Computed values

Ta4Nb3C7 [R-3m], +3% biaxial strain in the (0001) plane, other dimensions held; DFT-PBEsol; density of states within about 0.4 eV of the Fermi level 0.352 states/eV per atom; energy relative to the unstrained cell 44.20 meV/atom; mean in-plane stress, positive in tension 20.55 GPa
TaNbCN [Imm2]; DFT (LDA); density of states within about 0.4 eV of the Fermi level 0.476 states/eV per atom
Ti4Co7Ge3Si3 [R3m], at 8 GPa; DFT-PBEsol; density of states within about 0.4 eV of the Fermi level 0.726 states/eV per atom
PbSi3C2Ge2 [Pm], -1% uniaxial strain along [001]; DFT-PBE; density of states within about 0.4 eV of the Fermi level 0.206 states/eV per atom
Nb3WO8 [Cmmm], +2% biaxial strain in the (010) plane, other dimensions held; DFT (LDA); density of states within about 0.4 eV of the Fermi level 0.492 states/eV per atom
MoSnSe4 [Imma]; DFT-PBEsol; density of states within about 0.4 eV of the Fermi level 0.499 states/eV per atom
ordered Hf0.5Ti0.5NbO4 [Pm], +2.4% uniaxial strain along [100]; DFT-r2SCAN; density of states within about 0.4 eV of the Fermi level 0.425 states/eV per atom; energy relative to the unstrained cell 2.796 meV/atom; uniaxial stress, positive in tension 3.566 GPa
WRuN2 [P3m1]; r²SCAN+D3(BJ)-ATM; density of states within about 0.4 eV of the Fermi level 0.487 states/eV per atom
MoSnS3Se [P3m1]; DFT (LDA); density of states within about 0.4 eV of the Fermi level 0.191 states/eV per atom
ordered Pt5TlAs0.5P0.5 [Pmmm], -1.6% uniaxial strain along [100]; DFT-PBEsol; density of states within about 0.4 eV of the Fermi level 0.255 states/eV per atom; energy relative to the unstrained cell 1.825 meV/atom; uniaxial stress, positive in tension -2.004 GPa
ordered SnS0.5Se1.5 [P-3m1]; PBE+D3(BJ) (remark: doubtful); density of states within about 0.4 eV of the Fermi level 0.397 states/eV per atom
TaMoN2 [P-6]; DFT-r2SCAN; density of states within about 0.4 eV of the Fermi level 0.429 states/eV per atom
ordered Ta0.5Nb0.5WSe4 [Pmm2], -3.6% biaxial strain in the (010) plane; DFT (LDA); density of states within about 0.4 eV of the Fermi level 0.406 states/eV per atom
W3SnSe3Te5 [Pm]; DFT (LDA); density of states within about 0.4 eV of the Fermi level 0.419 states/eV per atom
La3FeAl2O9 [Cmmm]; rev-vdW-DF2; density of states within about 0.4 eV of the Fermi level 0.217 states/eV per atom; spin polarisation near the Fermi level -77.61 %; largest spin moment on one atom 1.093 μB
beta-tantalum [P42/mnm]; MS2; density of states within about 0.4 eV of the Fermi level 0.857 states/eV per atom
ordered Zr0.5Ti0.5SnSe4 [P2/m]; DFT (LDA); density of states within about 0.4 eV of the Fermi level 0.338 states/eV per atom
Ti3Ru5RhAl3 [P4mm], +4.5% uniaxial strain along [100]; DFT (LDA); density of states within about 0.4 eV of the Fermi level 0.475 states/eV per atom
ordered Ru2Si0.25Ge0.75 [P-6m2], on the lattice of Co8SiGe3; DFT-r2SCAN (remark: doubtful: the average over energy may be far from the value at the Fermi level itself, and can even change the other way); density of states within about 0.4 eV of the Fermi level 0.947 states/eV per atom
ordered Hf0.5Ti0.5WO4 [P2/m], +2.4% biaxial strain in the (001) plane, other dimensions held; DFT-PBEsol; density of states within about 0.4 eV of the Fermi level 0.577 states/eV per atom; energy relative to the unstrained cell 19.82 meV/atom; mean in-plane stress, positive in tension 11.35 GPa
Hf3MoN2 [Cc]; DFT-PBE; density of states within about 0.4 eV of the Fermi level 0.425 states/eV per atom
Ta4Co7Cu [C2/m], -1% biaxial strain in the (100) plane; DFT-PBEsol; density of states within about 0.4 eV of the Fermi level 1.345 states/eV per atom; energy relative to the unstrained cell 4.290 meV/atom; mean in-plane stress, positive in tension -5.306 GPa
Fe2HfO4 [Fd-3m]; DFT (LDA); density of states within about 0.4 eV of the Fermi level 0.589 states/eV per atom; spin polarisation near the Fermi level -99.73 %; largest spin moment on one atom 3.547 μB
ordered Hf0.25Zr0.25Ti0.5S2 [Pmm2]; DFT-PBEsol (remark: doubtful); density of states within about 0.4 eV of the Fermi level 0.485 states/eV per atom; spin polarisation near the Fermi level 15.55 %